reaction TaO(NH₂)(g) + e⁻ → Ta(NH₂)⁺(g) + O⁻(g) + e⁻
functional: r2SCAN-D4//ωB97X-D3(BJ)
remark: not checked against measurements; a ground state's spin is unsure
thermochemical threshold energy at 0 K: 13.44 eV

the gas-phase ion-pair formation e⁻ + ReO3Me → ReO3⁻ + CH3⁺ + e⁻
functional: PBE0-D3(BJ)//ωB97X-D3(BJ)
remark: not checked against measurements
thermochemical threshold energy at 0 K: 10.08 eV

dissociative electron ionisation of an isolated TaO₂(OH) molecule giving neutral TaO(OH), O⁺ and 2 outgoing electrons
functional: ωB97M-V//ωB97X-D3(BJ)
remark: not checked against measurements; spin-contaminated
thermochemical threshold energy at 0 K: 20.32 eV

gas-phase DEA reaction WF₂Cl + e⁻ → WF₂ + Cl⁻
functional: r2SCAN-D4//ωB97X-D3(BJ)
remark: not checked against measurements; a ground state's spin is unsure
thermochemical threshold energy at 0 K: 0.88 eV

the gas-phase dissociative ionization e⁻ + Ni(O2CH) → Ni⁺ + O2CH + 2 e⁻
functional: PBE0-D3(BJ)//ωB97X-D3(BJ)
remark: not checked against measurements
thermochemical threshold energy at 0 K: 11.68 eV

the gas-phase dissociative ionization e⁻ + BeS → Be + S⁺ + 2 e⁻
functional: PBE0-D3(BJ)//ωB97X-D3(BJ)
remark: not checked against measurements
thermochemical threshold energy at 0 K: 13.79 eV

gas-phase DI channel e⁻ + VI₃ → 2e⁻ + VI₂⁺ + I
functional: ωB97M-V//ωB97X-D3(BJ)
remark: not checked against measurements; includes a large, rough spin-orbit shift
thermochemical threshold energy at 0 K: 10.58 eV

gas-phase dissociative ionization e⁻ + InCl2(StBu) → InCl2 + StBu⁺ (rearranged) + 2 e⁻
functional: ωB97M-V//ωB97X-D3(BJ)
remark: not checked against measurements
thermochemical threshold energy at 0 K: 9.24 eV

dissociative attachment process e + CH₃CF=CH₂ → H⁻ + CH₃CFCH in the gas phase, parent molecule: 2-fluoropropene
functional: CCSD(T)//ωB97X-D3(BJ)
remark: not checked against measurements
thermochemical threshold energy at 0 K: 4.18 eV

the gas-phase ion-pair formation e⁻ + Fe(CO)4(SMe2) → Fe(CO)3(SMe2)⁻ + CO⁺ + e⁻
functional: ωB97M-V//ωB97X-D3(BJ)
remark: not checked against measurements; the double hybrid and the other functionals disagree
thermochemical threshold energy at 0 K: 14.32 eV

the gas-phase dissociative ionization e⁻ + GeF2(OH) → GeF(OH)⁺ + F + 2 e⁻
functional: B2GP-PLYP-D3(BJ)//ωB97X-D3(BJ)
remark: not checked against measurements
thermochemical threshold energy at 0 K: 13.50 eV

the gas-phase dissociative ionization e⁻ + InMeI → InMe⁺ + I + 2 e⁻
functional: r2SCAN-D4//ωB97X-D3(BJ)
remark: not checked against measurements
thermochemical threshold energy at 0 K: 9.14 eV

dissociative electron ionisation of an isolated C₂HF₅ molecule giving neutral CHF₂CF₂, F⁺ and 2 outgoing electrons, parent molecule: pentafluoroethane
functional: r2SCAN-D4//ωB97X-D3(BJ)
thermochemical threshold energy at 0 K: 22.75 eV

gas-phase dissociative ionization e⁻ + Zn(allyl)Me → ZnMe + allyl⁺ + 2 e⁻
functional: B2GP-PLYP-D3(BJ)//ωB97X-D3(BJ)
remark: not checked against measurements
thermochemical threshold energy at 0 K: 10.41 eV

the gas-phase dissociative ionization e⁻ + CoCp(NH3) → Co(NH3)⁺ + Cp + 2 e⁻
functional: ωB97M-V//ωB97X-D3(BJ)
remark: not checked against measurements; an electronic state is unsure
thermochemical threshold energy at 0 K: 9.31 eV

gas-phase dissociative electron attachment e⁻ + AlCl2(NHMe) → AlCl(NHMe) + Cl⁻
functional: CCSD(T)//ωB97X-D3(BJ)
remark: not checked against measurements
thermochemical threshold energy at 0 K: 1.58 eV

gas-phase dissociative ionization e⁻ + HfCl(OEt) → HfCl⁺ + OEt + 2 e⁻
functional: r2SCAN-D4//ωB97X-D3(BJ)
remark: not checked against measurements; the spin-orbit correction may lower a closed shell slightly too much; a structure keeps a stray imaginary mode
thermochemical threshold energy at 0 K: 12.10 eV

the gas-phase dissociative electron attachment e⁻ + In(O2CH)2 → In(O2CH)⁻ + O2CH
functional: CCSD(T)//ωB97X-D3(BJ)
remark: not checked against measurements
thermochemical threshold energy at 0 K: 2.00 eV

gas-phase dissociative ionization e⁻ + SnH3(OSiMe3) → SnH2(OSiMe3)⁺ (rearranged) + H + 2 e⁻
functional: ωB97M-V//ωB97X-D3(BJ)
remark: not checked against measurements
thermochemical threshold energy at 0 K: 9.51 eV

gas-phase DI channel e⁻ + Zr(O)H₂ → 2e⁻ + ZrH₂⁺ + O
functional: ωB97M-V//ωB97X-D3(BJ)
remark: not checked against measurements
thermochemical threshold energy at 0 K: 14.72 eV

the gas-phase dissociative electron attachment e⁻ + AlMe2(NHMe) → AlMe(NHMe)⁻ + CH3
functional: r2SCAN-D4//ωB97X-D3(BJ)
remark: not checked against measurements
thermochemical threshold energy at 0 K: 2.46 eV

dissociative electron attachment to gas-phase WF₆ yielding WF₅⁻ + F
functional: B2GP-PLYP-D3(BJ)//ωB97X-D3(BJ)
remark: not checked against measurements
thermochemical threshold energy at 0 K: 2.79 eV

the gas-phase ion-pair formation e⁻ + GaH2Cl → GaH2⁺ + Cl⁻ + e⁻
functional: ωB97M-V//ωB97X-D3(BJ)
remark: not checked against measurements
thermochemical threshold energy at 0 K: 7.93 eV

gas-phase dissociative electron attachment e⁻ + EtSH → CH2SH⁻ + CH3, parent molecule: ethanethiol
functional: CCSD(T)//ωB97X-D3(BJ)
remark: not checked against measurements
thermochemical threshold energy at 0 K: 2.97 eV